Simulation summary

We ran PBE+D3(BJ) on a neutral In-on-Se antisite in beta-InSe in P63/mmc (32-atom cell) (remark: doubtful) and found that its total spin moment ms of the cell is 0.344 μB and its maximum local spin moment is 0.044 μB. We ran optB88-vdW on a neutral vacant oxygen site in CrOCl (chromium(III) oxychloride) in Pmmn (24-atom host supercell) and found that its total spin moment ms of the cell is 24 μB and its maximum local spin moment is 2.854 μB. When a neutral vacant tantalum site in TaNbO5 in Pm (28-atom host supercell) is calculated with LAK, the total spin moment ms of the cell is 5 μB and the maximum local spin moment is 0.933 μB. When F substituting for S (site 2 of 3) in W2S3Se in P-3m1 (5.56% F) is calculated with PBE+D3(BJ) (remark: doubtful), the total spin moment ms of the cell is 0.465 μB and the maximum local spin moment is 0.090 μB. When a neutral vacant tungsten site in 2H-tungsten diselenide (24-atom host supercell) is calculated with PBE (remark: doubtful: the moment doesn't fit the electron count, so bands are partly filled on this k-mesh), the total spin moment ms of the cell is 0.747 μB and the maximum local spin moment is 0.131 μB. We ran PBEsol on a neutral vacant indium site (site 2 of 2) in In2GaAlO6 in R3 (40-atom host supercell) and found that its total spin moment ms of the cell is 3 μB and its maximum local spin moment is 0.395 μB. We ran PBE+D4 on silver-site copper (9-fold site) in Ag5O6I in R-3c (1 of 10 replaced) (remark: doubtful) and found that its total spin moment ms of the cell is 0.128 μB and its maximum local spin moment is 0.092 μB. We ran PW91 on a neutral vacant fluorine site (site 2 of 3) in Mg3FeF8 in Cmmm (24-atom host supercell) and found that its total spin moment ms of the cell is 7.074 μB and its maximum local spin moment is 3.183 μB. We ran HSE06 on N substituting for O in Ba2TiPbO6 in Fm-3m (16.7% N) and found that its total spin moment ms of the cell is 1 μB and its maximum local spin moment is 0.645 μB. We ran PBE on Ge substituting for Al (4-fold site) in θ-Al2O3 in C2/m (8.33% Ge) and found that its total spin moment ms of the cell is 0.969 μB and its maximum local spin moment is 0.158 μB. We ran PBE on neutral tungsten on the tellurium site in a sheet of WTe2 (tungsten ditelluride) (36-atom host supercell) and found that its total spin moment ms of the cell is 2 μB and its maximum local spin moment is 0.882 μB. When selenium-site arsenic (next to 3 Sb) in a sheet of GeSb2Se4 (in-plane strain εxx = εyy = +2.4%, 6.25% As) is calculated with PBE+D2 (remark: doubtful: the moment doesn't fit the electron count, so bands are partly filled on this k-mesh), the total spin moment ms of the cell is 0.682 μB and the maximum local spin moment is 0.070 μB. When a neutral vacant germanium site (site 2 of 2) in GeSi2N4 in Pm (28-atom host supercell) is calculated with PBE, the total spin moment ms of the cell is 3.994 μB and the maximum local spin moment is 0.372 μB. We ran PBEsol on Sb substituting for Si in SiO2 in Pna21 (25% Sb) and found that its total spin moment ms of the cell is 1 μB and its maximum local spin moment is 0.217 μB. We ran AM05 on boron-site silicon (site 3 of 4) in GaAlB4N6 in P3m1 (x_Si = 6.25%) (remark: doubtful) and found that its total spin moment ms of the cell is 0.440 μB and its maximum local spin moment is 0.066 μB. We ran revPBE on titanium-site niobium (site 1 of 2) in HfZrTi2Se8 in Pmm2 (1 of 4 replaced) (remark: doubtful) and found that its total spin moment ms of the cell is 0.166 μB and its maximum local spin moment is 0.074 μB. We ran optB88-vdW on molybdenum-site iron in 3R-molybdenum ditelluride (x_Fe = 8.33%) and found that its total spin moment ms of the cell is 2 μB and its maximum local spin moment is 1.533 μB. When neutral hydrogen at an interstitial site in zinc aluminate spinel (28-atom host supercell) is calculated with PBE+D3, the total spin moment ms of the cell is 1 μB and the maximum local spin moment is 0.671 μB. We ran RPBE on Se substituting for Br in Tl3ClBr2 in P-6m2 (1 in 8) (remark: doubtful: the moment doesn't fit the electron count, so bands are partly filled on this k-mesh) and found that its total spin moment ms of the cell is 0.665 μB and its maximum local spin moment is 0.270 μB. When a neutral vacant cadmium site in sphalerite-type cadmium selenide (32-atom host supercell) is calculated with LDA, the total spin moment ms of the cell is 0.002 μB and the maximum local spin moment is 0.000 μB. When molybdenum-site lead in MoCoSi in F-43m (1 of 8 replaced) is calculated with PBEsol, the total spin moment ms of the cell is 0.033 μB and the maximum local spin moment is 0.004 μB. We ran HSE03 on selenium-site arsenic in Sn4S5Se2Te in Cm (1 of 4 replaced) (remark: doubtful) and found that its total spin moment ms of the cell is 0.031 μB and its maximum local spin moment is 0.050 μB. We ran RPBE+D3 on selenium-site phosphorus (site 1 of 2) in KNaLi2Se2 in P4mm (doped with 12.5% phosphorus and biaxially strained by +1% in the (001) plane) and found that its total spin moment ms of the cell is 1 μB and its maximum local spin moment is 0.245 μB. When V substituting for Mo in K2MoO4 in Fd-3m (25% V) is calculated with r2SCAN, the total spin moment ms of the cell is 1 μB and the maximum local spin moment is 0.245 μB. We ran PBEsol on scandium-site titanium (site 1 of 2) in Sc3In2N5 in C2/m (x_Ti = 16.7%) (remark: doubtful: the moment doesn't fit the electron count, so bands are partly filled on this k-mesh) and found that its total spin moment ms of the cell is 0.524 μB and its maximum local spin moment is 0.267 μB. When a neutral Te-on-Zn antisite (site 6 of 6) in Zn2STe in P3m1 (36-atom cell) is calculated with WC, the total spin moment ms of the cell is 0.078 μB and the maximum local spin moment is 0.033 μB. We ran LAK on P substituting for S (site 2 of 5) in HgMg4S5 in Cm (1 in 15) (remark: doubtful: the moment doesn't fit the electron count, so bands are partly filled on this k-mesh) and found that its total spin moment ms of the cell is 0.556 μB and its maximum local spin moment is 0.112 μB. We ran LDA on a neutral vacant chlorine site (site 2 of 3) in Li6Cl5Br in P2/m (24-atom host supercell) (remark: doubtful: the moment doesn't fit the electron count, so bands are partly filled on this k-mesh) and found that its total spin moment ms of the cell is 0.778 μB and its maximum local spin moment is 0.018 μB. When a neutral vacant chlorine site in Li3OCl (lithium oxychloride) in Pm-3m (40-atom host supercell) is calculated with PBEsol, the total spin moment ms of the cell is 1 μB and the maximum local spin moment is 0.012 μB. We ran r2SCAN+D3(BJ)-ATM on oxygen-site fluorine in ThO2 (thorium dioxide) in I4/mmm (-2% (001) epitaxial strain, dopant fraction 1/16) and found that its total spin moment ms of the cell is 1 μB and its maximum local spin moment is 0.040 μB. We ran PBEsol on aluminum-site magnesium (site 2 of 2) in Ga2AlN3 in Cm (x_Mg = 16.7%) (remark: doubtful) and found that its total spin moment ms of the cell is 0.366 μB and its maximum local spin moment is 0.038 μB. We ran PBEsol on cadmium-site thallium (next to 4 Se) in CdZnSSe in Cm ((11-20) biaxial strain ε∥ = +1.5% (ordered-cell indexing), 12.5% Tl) (remark: doubtful: the moment doesn't fit the electron count, so bands are partly filled on this k-mesh) and found that its total spin moment ms of the cell is 0.553 μB and its maximum local spin moment is 0.083 μB.